Calculations on La2NiIr3Ga4 (space group P-4m2) with DFT-r2SCAN yield a V/N of 18.6 Å^3/atom.
With DFT-r2SCAN, we obtain for cubic Ti$_2$C an abs. cross section per particle volume (small sphere in water, 400–700 nm) of 19 μm²/μm³ and an abs. cross section per particle volume (small sphere in water, 700–1350 nm) of 5.3 μm²/μm³.
With DFT-r2SCAN, we obtain for ordered LaIn$_{0.75}$Ga$_{0.25}$ (space group Pmm2) a ⟨q$_{Bader}$⟩(La) of 1.32 e, a ⟨q$_{Bader}$⟩(In) of -1.30 e and a ⟨q$_{Bader}$⟩(Ga) of -1.35 e.
With DFT-HSE06, we obtain for ScRhO$_3$ (space group Pnma) a computed min. direct gap of 2.88 eV and a computed band gap including spin-orbit coupling of 2.87 eV.
Calculations on MgV2O4 (space group P1) with r2SCAN+U yield a C11 of 283 GPa, a C12 of 128 GPa, a C13 of 117 GPa, a C22 of 277 GPa, a C23 of 122 GPa and a C33 of 300 GPa.
Calculations on Sr$_3$CaRh (space group C222$_1$) with r2SCAN+rVV10 yield an ε$_2$^inter(3 eV) of 4.6 and an ε$_2$^inter(5 eV) of 1.8.
With DFT-r2SCAN, we obtain for Ta$_4$AuC$_2$P (space group P$\bar{6}$m2) a width of the energy range where the principal components of Re ε differ in sign of 0.00 eV and a mean imaginary part of the interband dielectric function from 800 to 2500 nm of 39.
With DFT-r2SCAN, we obtain for MnAu12Al6 (space group R-3) a μ_0M_s of 0.16 T and a spin polarization at the Fermi level of 5 %.
With DFT-HSE06, we obtain for AgCuF$_3$ (space group P2$_1$/c) a maximum absolute local magnetic moment on Cu (atomic-sphere integration) of 0.81 μ_B.
Calculations on Li$_4$CaAs$_2$ (space group R$\bar{3}$m) with r2SCAN shifted to the HSE06 gap yield an ordinary-ray index of refraction at a wavelength of 589 nm of 3.03 and a n$_c$(589 nm) of 3.29.
With DFT-r2SCAN, we obtain for K3Cu2Br2Cl5 (space group I4/mmm) a Curie–Weiss temperature of -104 K.
Calculations on TiNb$_2$B$_6$ (space group P6/mmm) with DFT-r2SCAN yield a bare conduction-electron plasma energy E$_p$ of 7.10 eV, a lowest bare plasma energy over all polarisations of 7.02 eV, a lowest plasmon energy of 23.21 eV, a negative of the ratio of the real to the imaginary part of the permittivity at 633 nm of 0.59, a solar absorptance of an opaque sample of 33 % and a luminous transmittance T$_{lum}$ for a 10 nm thin film of 31 %.
With DFT-r2SCAN, we obtain for Sr$_4$PdPt (space group I4$_1$/amd) an enthalpy of formation of -0.57 eV/atom.
Calculations on BaSr3Pu2N6 (space group C2/m, monoclinic) with DFT-r2SCAN yield a 5p-projected electron count per Ba site in the occupied bands of 5.9, a VBM-referenced center of mass of the occupied Ba 5p partial DOS of -12.63 eV, a 6d-projected electron count per Pu site in the occupied bands of 1.9, a VBM-referenced center of mass of the occupied Pu 6d partial DOS of -2.81 eV, a 5f-projected electron count per Pu site in the occupied bands of 5.0 and a VBM-referenced center of mass of the occupied Pu 5f partial DOS of -1.36 eV.
With r2SCAN+rVV10, we obtain for BiTeS (space group C2/m) a ⟨q$_{Bader}$⟩(Bi) of 1.18 e, a ⟨q$_{Bader}$⟩(Te) of -0.30 e and a ⟨q$_{Bader}$⟩(S) of -0.87 e.
Calculations on Y$_2$RhPd$_3$Ge$_4$ (space group P$\bar{4}$m2) with DFT-r2SCAN yield a plasma frequency of 4.46 eV, a √⟨v_F²⟩ of 5.12 ×10⁵ m/s, a product of resistivity and mean free path of 13.5 ×10⁻¹⁶ Ω m², a smallest principal plasma frequency of 3.97 eV, a largest principal value of ω$_p$ of 4.68 eV and a resistivity × MFP along the best axis of 12.1 ×10⁻¹⁶ Ω m².
Calculations on CsKZn2Sb2 (space group P-3m1) with DFT-HSE06 yield a computed min. direct gap of 1.31 eV, a computed band gap including spin-orbit coupling of 1.07 eV and a computed min. direct gap (incl. SOC) of 1.09 eV.
With DFT-r2SCAN, we obtain for YCo$_{12}$B$_6$ (space group R$\bar{3}$m) a ρλ along the worst axis of 17.4 ×10⁻¹⁶ Ω m² and a spin polarization of the current of 55 %.
Calculations on Bi$_2$Se$_2$Cl$_7$ (space group P4/n) with r2SCAN+rVV10 yield a V/N of 26.1 Å^3/atom.
Calculations on Nd$_2$(SO$_4$)$_3$ (space group C2/c) with r2SCAN shifted to the HSE06 gap yield a refractive index n for 589 nm light polarised normal to (001) of 1.65, a refractive index n$_b$ at 589 nm of 1.67 and an a-axis refractive index at 589 nm of 1.68.
Calculations on Sn$_8$O$_5$(PO$_4$)$_2$ (space group C2/m) with DFT-r2SCAN yield a V/N of 16.3 Å^3/atom.
With DFT-r2SCAN, we obtain for DyRh2Ge2 (space group I4/mmm) a CIELAB lightness L* of 76, a CIE 1976 a* coordinate of 1, a b* of 7 and a C* (CIELAB color) of 7.
With r2SCAN+rVV10 shifted to the HSE06 gap, we obtain for C$_3$H$_{10}$BF$_4$N (space group P2$_1$/m) a refractive index n (λ → ∞) of 1.43, an electronic dielectric constant of 2.05, a RI at 589 nm of 1.44, an optical birefringence (λ → ∞) of 0.003, a birefringence value (Δn) at λ = 589 nm of 0.003 and an Abbe's number of 110.
Calculations on Y$_3$Co$_2$Si$_4$ (space group C2/m) with DFT-r2SCAN (remark: metallic, and in good metals electrons carry most of the heat) yield a ratio of bulk modulus to shear modulus of 1.51, a P-wave velocity V$_P$ of 6.22 km/s, a speed of sound (transverse waves) of 3.69 km/s, a Debye velocity of 4.09 km/s, a Debye temperature θ$_D$ of 467 K and a theoretical minimum κ$_L$ of 1.1 W/mK.
Calculations on Ca6Pd2N (space group P21/c) with DFT-r2SCAN yield an enthalpy of formation of -0.64 eV/atom.
Calculations on Sr$_5$FeMo$_4$O$_{15}$ (space group P1) with r2SCAN+U shifted to the HSE06 gap yield a 589 nm refractive index for polarization 34° off the c-axis of 2.01, a refractive index at 589 nm in a direction 8° from the a axis of 2.79 and a RI at 589 nm (vibration direction 40° from b) of 3.26.
With DFT-r2SCAN, we obtain for BaIn$_2$Si$_2$ (space group Cmcm) a plasma frequency of 2.45 eV, a √⟨v_F²⟩ of 5.85 ×10⁵ m/s, a product of resistivity and mean free path of 50.6 ×10⁻¹⁶ Ω m², a smallest principal plasma frequency of 1.96 eV, a largest principal value of ω$_p$ of 2.98 eV and a resistivity × MFP along the best axis of 35.5 ×10⁻¹⁶ Ω m².
Calculations on KLiMnBr4 (space group P21/m) with r2SCAN+U+rVV10 yield an enthalpy of formation of -1.54 eV/atom.
With r2SCAN+U, we obtain for CsSrFeF$_6$ (space group Imma) a convex hull distance ΔE$_{hull}$ of 29 meV per atom and a ρ$_{calc}$ of 4.04 g/cm3.
Calculations on NiSc$_2$N$_2$ (space group I4/mmm) with DFT-r2SCAN yield an abs. cross section per particle volume (small sphere in water, 400–700 nm) of 18 μm²/μm³ and an abs. cross section per particle volume (small sphere in water, 700–1350 nm) of 13 μm²/μm³.
With DFT-r2SCAN, we obtain for Pd$_3$Bi$_2$S$_2$ (space group C2/m) a CIELAB lightness L* of 76, a CIE 1976 a* coordinate of 2, a b* of 0.00 and a C* (CIELAB color) of 2.
With r2SCAN+rVV10, we obtain for TlCe$_4$S$_8$ (space group C2/m) a ⟨q$_{Bader}$⟩(Tl) of 0.66 e, a ⟨q$_{Bader}$⟩(Ce) of 1.96 e and a ⟨q$_{Bader}$⟩(S) of -1.06 e.